First-principles data

GGA-PBEsol gives ordered GaP0.6As0.4 (Cm, monoclinic) a softest optical mode frequency at q = 0 (negative if unstable) of 70.28 cm^-1.
PET-MAD-S 1.6 (machine-learned potential) predicts that YCu2P2 (P-3m1) has a C44 of 56.42 GPa, a Poisson's ratio (Hill) of 0.264, a longitudinal sound speed in the polycrystalline material of 5.669 km s⁻¹, a polycrystalline shear wave velocity of 3.211 km s⁻¹ and a Debye temperature from elastic constants of 414.5 K.
r2SCAN meta-GGA gives GaAlSb2 (I-42d) a cell volume per atom of 29.2 Å³ per atom.
GGA-PBEsol gives InGa5PSb5 (P3m1) a softest optical mode frequency at q = 0 (negative if unstable) of 26.10 cm^-1, an average lattice thermal conductivity at 300 K of 6.628 W/(m K), a phonon thermal conductivity κph in the plane normal to c at 300 K of 7.958 W/(m K) and an average lattice thermal conductivity of the isotopically pure crystal at 300 K of 6.702 W/(m K).
r2SCAN meta-GGA predicts that ordered MgSe0.25Te0.75 (I-42m, tetragonal) (under biaxial strain of +1.6% in the (001) plane, other dimensions fixed) has a strain energy of 4.237 meV/atom and a mean in-plane stress σ∥ (positive = tensile) of 1.294 GPa.
TASK gives Rb2TlI3 (Immm) (remark: doubtful) a hole effective mass (harmonic mean over directions) of 1.375 m₀.
GGA-PBEsol predicts that Li2AuCoO4 (Pm, monoclinic) (remark: doubtful) has an average electron effective mass of 7.65 m₀.
r2SCAN meta-GGA gives CuGa2S3Br (Cm, monoclinic) a mean nearest-neighbour (NN) distance of gallium for a coordination number of 4 of 2.305 Å.
GGA-PBEsol gives TaNbWRu3 (Pm, monoclinic) a longitudinal sound speed in the polycrystalline material of 5.464 km s⁻¹, a polycrystalline shear wave velocity of 2.683 km s⁻¹ and a Debye temperature from elastic constants of 362.1 K.
SCAN+rVV10 predicts that IBr3 (P-1, triclinic) (P = 3 GPa) has a cell volume per atom of 29.6 Å³ per atom.
r2SCAN meta-GGA gives Mo2B3 (Imm2, orthorhombic) (remark: without LO-TO splitting) an ω_max(Γ) of 811 cm^-1.
GGA-PBEsol gives VZn3Cu2 (P4/mmm, tetragonal) a ρλ figure of merit for basal-plane transport of 8.321 10⁻¹⁶ Ω m², a ρλ product along [001] of 12.75 10⁻¹⁶ Ω m², a Poisson's ratio (Hill) of 0.329, a longitudinal sound speed in the polycrystalline material of 5.168 km s⁻¹, a polycrystalline shear wave velocity of 2.607 km s⁻¹ and a Debye temperature from elastic constants of 374.5 K.
HSE06 hybrid DFT predicts that Ga2SnTe4 (C2/m, monoclinic) (remark: doubtful: this method may have relaxed the cell to another structure than the given one) has a density of states within about 0.2 eV of the Fermi energy of 0.077 states/eV per atom.
GGA-PBEsol gives Rb2KTlCl4 (P2/m, monoclinic) a Debye temperature from elastic constants of 162.6 K.
r2SCAN meta-GGA predicts that ordered AlP0.5Sb0.5 (R3m, rhombohedral) has a cell volume per atom of 24.8 Å³ per atom.
GGA-PBEsol predicts that ordered Ga0.5Al0.5N (P4/mmm, tetragonal) (ε_biax = +2% in the (100) plane) has a calculated band-gap energy of 0.71 eV.
HSEsol gives InLa2 (Cmcm) a cell volume per atom of 32.5 Å³ per atom.
GGA-PBEsol predicts that Sc2InN (C2/m, monoclinic) has a cell volume per atom of 16.7 Å³ per atom.
r2SCAN meta-GGA gives CdHgZn2S4 (P-42m, tetragonal) a cell volume per atom of 22.4 Å³ per atom.
HSE06 hybrid DFT gives SrCaAgBi (F-43m) a calculated band-gap energy of 0.22 eV.
PET-OMat-S (machine-learned potential) predicts that NiPtTe10 (C2/m, monoclinic) has an E_form of -0.12 eV/atom.
r2SCAN meta-GGA predicts that Ta2TiWC2 (P3m1) has a density of states within about 0.2 eV of the Fermi energy of 0.212 states/eV per atom, a Drude ħω_p (rms average over x, y and z) of 1.943 eV, an intraband plasma energy for polarisation parallel to the basal plane of 2.048 eV, a c-axis Drude plasma frequency of 1.714 eV, a directionally averaged resistivity–mean free path product of 39.99 10⁻¹⁶ Ω m² and a ρλ figure of merit for basal-plane transport of 36.39 10⁻¹⁶ Ω m².
r2SCAN+D3(BJ) predicts that InGa5Te3Se3 (Cm, monoclinic) has a shortest bond length from In to its first coordination sphere of 2.606 Å and a longest In–neighbour distance in the first coordination sphere of 2.817 Å.
r2SCAN meta-GGA predicts that BaSrAg2P2 (P-3m1, trigonal) (ε_biax = -3.6% in the (0001) plane) has a softest optical mode frequency at q = 0 (negative if unstable) of 78.47 cm^-1.